Compound  Symmetry  System  Method  Result
Rh5PtAl6  C2/m, monoclinic  Sn replacing Al (Sn_{Al}) (next to 6 Al, 1 Pt and 7 Rh), on 1 of 18 sublattice sites  HSE06 hybrid DFT  density of states within about 0.4 eV of the Fermi energy 0.217 states/eV per atom
Ba3NiO4  R-3c, rhombohedral  -  HSE06 hybrid DFT  calculated widest DOS gap near the Fermi level EF 3.528 eV; calculated energy gap between occupied and unoccupied states 3.528 eV; largest single-site spin moment (m_max) 1.516 μ_B
B2 PdCu  Pm-3m  -  DFT-LDA  density of states within about 0.4 eV of the Fermi energy 1.090 states/eV per atom
Cs2LuAgCl6  Fm-3m, cubic  neutral vacancy on the Lu sublattice (V_{Lu}), calculated in a cell of 40 atoms  r2SCAN meta-GGA  total magnetization of the cell 3 μ_B; largest single-site spin moment (m_max) 0.383 μ_B
Ba6Ni5O15  R32, rhombohedral  Y replacing Ba (Y_{Ba}) (8-fold site), on 1 of 6 sublattice sites  DFT (PBEsol)  total magnetization of the cell 5 μ_B; largest single-site spin moment (m_max) 1.699 μ_B
Ca2AgGaN  P21/m, monoclinic  (001)-oriented surface, 7.4 Å thick film  N12  vacuum work function 2.30 eV
Hg2ZnSeTe2  Cm, monoclinic  (010)-oriented surface, 6.6 Å thick film  HSE06 hybrid DFT  VBM depth below vacuum 5.66 eV
RbHg2InTe4  I222  (010) surface, 4.4 Å film  HISS+SOC  VBM depth below vacuum 5.92 eV